First-principles data

crystal; case; theory; remark; result
gas-phase reaction CH3NCH2 → CH2NCH2 + H; -; rev-vdW-DF2//PBE0-D3(BJ); not checked against measurements; reaction enthalpy at 298 K 359.7 kJ/mol
the gas-phase reaction CoCp2 + H2O → CoCp(OH) + CpH; -; PBE0-D3(BJ); "not checked against measurements; a ground state's spin is unsure"; "reaction enthalpy at 298 K 93.2 kJ/mol; reaction entropy at 298 K and 1 bar 57 J/(mol K)"
gas-phase reaction Al(CH3CH(CH2)CH3)2F → AlH(CH3CH(CH2)CH3)F + CH3C(CH2)CH3; -; PBE0-D3(BJ); the same calculation in ωB97M-V missed its lab check; "reaction enthalpy at 298 K 116.3 kJ/mol; reaction entropy at 298 K and 1 bar 168 J/(mol K)"
gas-phase reaction CH3C(O)OH + Si(NH2)4 → NH3 + Si(NH2)3(OC(O)(CH3)); "second reactant: a molecular model of an amino group; surface modeled: silicon nitride"; r2SCAN-D4//ωB97X-D3(BJ); not checked against measurements; reaction enthalpy at 298 K -46.6 kJ/mol
gas-phase reaction Ru(allyl)2(CO)2 + H2 → Ru(allyl)H(CO)2 + propene; -; r2SCAN-D4//PBE0-D3(BJ); not checked against measurements; reaction enthalpy at 298 K 27.8 kJ/mol
gas-phase ligand exchange Ru(C2H5)Cp(CO)2 + AlI3 → RuCpI(CO)2 + Al(C2H5)I2; -; r2SCAN-D4//ωB97X-D3(BJ); not checked against measurements; reaction enthalpy at 298 K 4.4 kJ/mol
gas-phase reaction Al(dmap)(CH3)2 → Al(CH3N(CH3)CH2CH(CH2)O)(CH3) + CH4; dmap: 1-dimethylamino-2-propoxide; rev-vdW-DF2//PBE0-D3(BJ); not checked against measurements; reaction enthalpy at 298 K 105.6 kJ/mol
reaction of HfF4 with HCl to form HfClF3 and HF in the gas phase; -; PW6B95-D3(BJ)//ωB97X-D3(BJ); the same calculation in ωB97M-V missed its lab check on transition metals' reaction enthalpies; reaction enthalpy at 298 K 21.1 kJ/mol
the gas-phase reaction CH3CH2CH2CH3 → 2 C2H5; -; RPBE//PBE0-D3(BJ); -; reaction enthalpy at 298 K 317.6 kJ/mol
gas-phase reaction Al(C2H5)I2 → AlHI2 + C2H4; -; optB88-vdW//PBE0-D3(BJ); the same calculation in ωB97M-V missed its lab check; reaction enthalpy at 298 K 121.5 kJ/mol
gas-phase reaction AlH3 + H2O → AlH2(OH) + H2; -; ωB97M(2)//PBE0-D3(BJ); not checked against measurements; reaction enthalpy at 298 K -127.7 kJ/mol
gas-phase reaction Al(CH3)2I → Al(CH2)I + CH4; -; r2SCAN-D4//PBE0-D3(BJ); not checked against measurements; reaction enthalpy at 298 K 278.8 kJ/mol